First-principles data

| Crystal | Space group | Case | Method | Remark | Surface energy γ [J/m^2] |
|---|---|---|---|---|---|
| WC-type VN | P-6m2 | (10-10) surface | r2SCAN meta-GGA | - | 3.50 |
| Fe2Co4AlGe (01-15) | #166 | - | r2SCAN meta-GGA | - | 2.50 |
| BeAs2O6 (20-1) | #5 | - | r2SCAN+rVV10 | - | 0.81 |
| AgSbSe (012) | #14 | - | r2SCAN meta-GGA | - | 0.22 |
| AgZn2InS4 (001) | #121 | - | r2SCAN meta-GGA | - | 0.63 |
| Ti2Cu3Al (0001) | #194 | - | r2SCAN meta-GGA | - | 1.88 |
| BeCO3 (beryllium carbonate) | #167 | (01-12) facet | r2SCAN meta-GGA | perhaps lowered by a distortion | 0.34 |
| Cu3AsS4 | I-42m | (110) surface | r2SCAN+rVV10 | - | 0.54 |
| SnSb4Se4 | P-3m1 | (01-13) surface | r2SCAN+rVV10 | - | 0.46 |
| Al2BiP | I-42d | (110) surface | r2SCAN+rVV10 | - | 0.79 |
| BaB6 (barium hexaboride) | #221 | (211) facet | r2SCAN meta-GGA | - | 2.22 |
| Ba4Ti3TaO12 (110) | #123 | - | r2SCAN meta-GGA | - | 1.30 |
| SbO2 (antimony tetroxide) | #160 | (10-11) facet | r2SCAN meta-GGA | may be polar | 0.59 |
| scandium aluminate perovskite (112) | #62 | - | r2SCAN meta-GGA | - | 1.67 |
| FeCo2Zn | Fm-3m | (100) surface | r2SCAN meta-GGA | - | 2.17 |
| Cr2Mn2Ir3Pt | Pmm2 | (100) surface | r2SCAN meta-GGA | - | 2.15 |